crystal	theory	remark	result
InxAl1−xN (x = 0.0625)–AlxGa1−xN (x = 0.9375) heterointerface (substrate: GaN(0001))	HSE06+SOC	-	conduction band offset ΔE_c (positive if lower in In0.0625Al0.9375N) 0.271 eV; calculated band gap E_g of In0.0625Al0.9375N 4.72 eV; calculated band gap E_g of Al0.9375Ga0.0625N 4.93 eV
P63/mmc Re(10-10) on I4/mmm Sr2TiO4(001)	r²SCAN+rVV10	-	shortest nearest-neighbour distance across the interface 1.92 angstrom; interfacial dipole shift 3.40 eV
P63mc MoN(10-10) on R-3m CuAlO2(01-12)	r²SCAN+rVV10	this method failed a lab check: work of separation	ideal work of separation (W_sep) 1.88 J m⁻²
Pm-3m ZrIr3(111) on Fd-3m NdPt2(111)	r²SCAN+rVV10	-	ideal work of separation (W_sep) 4.21 J m⁻²; shortest nearest-neighbour distance across the interface 2.68 angstrom; contact potential difference (CPD) 0.832 eV
LuNbO4(22-1) grown on Ag3AsS4(010)	r²SCAN+rVV10	-	ideal work of separation (W_sep) 0.745 J m⁻²; shortest nearest-neighbour distance across the interface 2.32 angstrom; interfacial dipole shift -0.0985 eV
AlInN2(100) [wurtzite (11-20)] on a SrTiN2(001) substrate	r²SCAN+rVV10 with HSE06 band edges	-	valence band offset ΔE_v (positive if lower in SrTiN2) 0.430 eV; conduction band offset ΔE_c (positive if lower in SrTiN2) 1.03 eV
GaN/In0.25Al0.1875Ga0.5625N on GaN(10−10)	HSE06+SOC	-	conduction band offset ΔE_c (positive if lower in GaN) -0.408 eV; calculated band gap E_g of GaN 3.22 eV
Sr3GeO(100) grown on Ge(110)	r²SCAN+rVV10	-	ideal work of separation (W_sep) 1.75 J m⁻²; shortest nearest-neighbour distance across the interface 2.35 angstrom; interfacial dipole shift -2.51 eV
AlLu on amorphous Al2O3	r²SCAN with HSE06 band edges	a learned potential made the glass; doubtful	p-type Schottky barrier height 4.83 eV
ScPt(110) grown on SrS(100)	r²SCAN+rVV10	this method failed a lab check: work of separation	ideal work of separation (W_sep) 0.813 J m⁻²
R-3m KLuS2(0001) on I41/amd TiO2(101)	r²SCAN+rVV10 with HSE06 band edges	-	valence band offset ΔE_v (positive if lower in TiO2) 3.14 eV; conduction band offset ΔE_c (positive if lower in TiO2) 2.83 eV
cubic CsPbBr3(110) on a WS2(0001) substrate	r²SCAN+rVV10 with HSE06 band edges	-	valence band offset ΔE_v (positive if lower in WS2) 0.341 eV; conduction band offset ΔE_c (positive if lower in WS2) -0.141 eV
δ-NbN(100) grown on CuPN2(101)	r²SCAN+rVV10	-	shortest nearest-neighbour distance across the interface 1.88 angstrom; interfacial dipole shift -1.95 eV
SmSI(0001) on a SnSe2(0001) substrate	r²SCAN+rVV10 with HSE06 band edges	4f levels left out	valence band offset ΔE_v (positive if lower in SnSe2) -0.0761 eV; conduction band offset ΔE_c (positive if lower in SnSe2) 1.83 eV
Al4C3(0001) grown on BaF2(111)	r²SCAN+rVV10	-	ideal work of separation (W_sep) 0.568 J m⁻²; shortest nearest-neighbour distance across the interface 1.93 angstrom; interfacial dipole shift 1.40 eV
InAs1−xPx (x = 0.5625)–In0.75Al0.25As0.5P0.5 heterointerface (substrate: In0.75Al0.25As(001))	HSE06+SOC	-	conduction band offset ΔE_c (positive if lower in InAs0.4375P0.5625) 0.295 eV; valence band offset ΔE_v (positive if lower in In0.75Al0.25As0.5P0.5) 0.0505 eV; calculated band gap E_g of InAs0.4375P0.5625 0.864 eV; calculated band gap E_g of In0.75Al0.25As0.5P0.5 1.21 eV